Simulation summary

initially bare bixbyite In2O3(111), after replacing 10.1 O per nm² by S, 1.78 nm² surface cell | r2SCAN+rVV10 (remark: a rebuilt layer, which a real surface needn't reach) | mean Bader charge (added S bonded to 3 In): -0.88 e | mean S-In bond length (added S bonded to 3 In): 2.484 Å
TiO2(110) (rutile, initially clean) + 1.7 HCl(ads) per nm², 1.15 nm² surface cell | r2SCAN+rVV10 (remark: sensitive to the slab's thickness) | mean Bader charge (added H bonded to 1 O): 0.62 e | mean H-O bond length (added H bonded to 1 O): 0.969 Å
reorganized amorphous InGaZnO4 surface with OH termination after HF adsorption to a coverage of 1.7 nm⁻², 1.16 nm² surface cell | r2SCAN+rVV10 (remark: a rebuilt layer, which a real surface needn't reach; one patch of a glass that a learned potential made) | mean Bader charge (added F bonded to 1 Ga): -0.77 e | mean F-Ga bond length (added F bonded to 1 Ga): 1.809 Å
OH-terminated amorphous HfO2 (6.7 nm⁻² initially) after OH-to-F exchange of 3.3 nm⁻², 1.20 nm² surface cell | r2SCAN+rVV10 (remark: a rebuilt layer, which a real surface needn't reach; one patch of a glass that a learned potential made) | mean Bader charge (added F bonded to 1 Hf): -0.74 e | mean F-Hf bond length (added F bonded to 1 Hf): 1.946 Å
initially clean monoclinic ZrO2(-111) with 1.5 O atoms per nm² replaced by S, 1.33 nm² surface cell | r2SCAN+rVV10 | mean Bader charge (added S bonded to 3 Zr): -1.21 e | mean S-Zr bond length (added S bonded to 3 Zr): 2.625 Å
Si(111), H-capped at every top Si atom, with Br in place of 2.6 H per nm², 1.15 nm² surface cell | r2SCAN+rVV10 | mean Bader charge (added Br bonded to 1 Si): -0.69 e | mean Br-Si bond length (added Br bonded to 1 Si): 2.252 Å
I-covered Cu(110) at a coverage of 1.4 I atoms/nm², starting from the clean surface, 0.72 nm² surface cell | r2SCAN+rVV10 | mean Bader charge (added I bonded to 4 Cu): -0.34 e | mean I-Cu bond length (added I bonded to 4 Cu): 2.788 Å
initially bare Al(111), after adsorbing 7.3 H per nm², 0.83 nm² cell | r2SCAN+rVV10 (remark: a rebuilt layer, which a real surface needn't reach) | mean Bader charge (added H bonded to 2 Al, with at least one of those over 0.6 Å above it): -0.85 e | mean H-Al bond length (added H bonded to 2 Al, with at least one of those over 0.6 Å above it): 1.754 Å
a rearranged form of bare β-Ga2O3(010), after adsorbing 5.1 HCl per nm², 1.37 nm² cell | r2SCAN+rVV10 (remark: a rebuilt layer, which a real surface needn't reach) | mean Bader charge (added H bonded to 1 O): 0.62 e | mean H-O bond length (added H bonded to 1 O): 0.984 Å
α-Al2O3(0001) (initially bare) at a coverage of 7.3 HCl/nm², 1.37 nm² surface cell | r2SCAN+rVV10 (remark: a rebuilt layer, which a real surface needn't reach) | mean Bader charge (added H bonded to 1 O): 0.62 e | mean H-O bond length (added H bonded to 1 O): 0.974 Å
HF-adsorbed α-quartz SiO2(0001) (2.8 molecules/nm², initially bare with Si–O–Si termination), 1.44 nm² surface cell | r2SCAN+rVV10 (remark: a rebuilt layer, which a real surface needn't reach) | mean Bader charge (added F bonded to 1 Si): -0.86 e | mean F-Si bond length (added F bonded to 1 Si): 1.567 Å
rearranged form of bare C54-TiSi2(001), after adsorbing 3.8 Cl per nm², 1.57 nm² surface cell | r2SCAN+rVV10 (remark: a rebuilt layer, which a real surface needn't reach) | mean Bader charge (added Cl bonded to 1 Ti): -0.59 e | mean Cl-Ti bond length (added Cl bonded to 1 Ti): 2.238 Å
AlN(0001) with 75% of the surface Al atoms terminated by NH2 and 25% by NH3, after replacement of 6.0 NH2/nm² with Br, 1.00 nm² surface cell | r2SCAN+rVV10 (remark: a rebuilt layer, which a real surface needn't reach; the polar slab has an unscreened field) | mean Bader charge (added Br bonded to 1 Al): -0.78 e | mean Br-Al bond length (added Br bonded to 1 Al): 2.382 Å
Ge(100) slab with F surface coverage of 4.7 atoms per square nanometre, built from the bare p(2×2) surface with buckled dimers, 1.28 nm² surface cell | r2SCAN+rVV10 | mean Bader charge (added F bonded to 1 Ge): -0.70 e | mean F-Ge bond length (added F bonded to 1 Ge): 1.740 Å
2×1 dimer-reconstructed (100) face of Si0.5Ge0.5, with one Cl bonded to each dimer atom, once it has adsorbed 1.6 × 10¹⁴ O cm⁻², 1.23 nm² surface cell | r2SCAN+rVV10 (remark: a rebuilt layer, which a real surface needn't reach; one random arrangement of the alloy) | mean Bader charge (added O bonded to 1 Ge and 1 Si): -1.50 e | mean O-Si bond length (added O bonded to 1 Ge and 1 Si): 1.607 Å | mean O-Ge bond length (added O bonded to 1 Ge and 1 Si): 1.788 Å
InP(110) slab with 8.2 HBr per nm² adsorbed on its originally bare surface, 1.47 nm² surface cell | r2SCAN+rVV10 (remark: a rebuilt layer, which a real surface needn't reach) | mean Bader charge (added H bonded to 1 P): -0.47 e | mean H-P bond length (added H bonded to 1 P): 1.409 Å